Simulation summary

[DFT (LDA)] Sc3Al2N5 [Immm], (010) surface, 6.6 Å film: ionisation energy = 4.3 eV